Simulation summary

According to r²SCAN shifted to the HSE06 gap, LiSn(PO4)(OH) (space group P-1) has an onset of direct absorption at 1 per μm of 4.17 eV, a calculated onset above band gap of 0.24 eV, an onset of direct absorption at 10 per μm of 4.23 eV, a direct absorption at 589 nm of 0.00 per μm and an efficiency of an ideal solar cell 0.5 μm thick by direct absorption of 0.0 %.
According to r²SCAN+rVV10 shifted to the HSE06 gap, triclinic C<sub>22</sub>H<sub>22</sub>O<sub>4</sub> (space group #2) has an onset of direct absorption at 1 per μm of 3.17 eV, a calculated onset above band gap of 0.20 eV, an onset of direct absorption at 10 per μm of 3.24 eV, a direct absorption at 589 nm of 0.00 per μm and an efficiency of an ideal solar cell 0.5 μm thick by direct absorption of 2.6 %.